{"formula": "ordered Zr0.5Ti0.5GeSe4", "sg": "Immm", "xc": "PBE", "ρ [g/cc]": 5.135, "average nearest-neighbor distance [Å]": 2.550, "a [Å]": 7.646, "b-axis length [Å]": 8.690, "c-axis lattice parameter [Å]": 8.917, "mean distance between the selenium site and the 3 closest atoms [Å]": 2.609}
{"formula": "WGe2", "sg": "I4/mmm", "case": "at 4.5 GPa", "xc": "r²SCAN", "DOS within ~0.2 eV of EF [states/eV per atom]": 0.192, "mean carrier speed at the Fermi energy [10⁵ m/s]": 4.795}
{"formula": "YLuAl2O6", "sg": "P-3m1", "case": "+0.8% biaxial strain parallel to (0001)", "xc": "MACE-MPA-0+D3(BJ) (machine-learned potential)", "average volume per atom [Å³/atom]": 11.6}
{"formula": "GeSi3O8", "sg": "C2", "case": "-3% uniaxial strain along [001]", "xc": "PBEsol", "a [Å]": 7.107, "b-axis length [Å]": 7.100, "c-axis lattice parameter [Å]": 6.800, "ρ [g/cc]": 2.758, "average nearest-neighbor distance [Å]": 1.634, "shortest O–X distance (X in the first shell) [Å]": 1.620}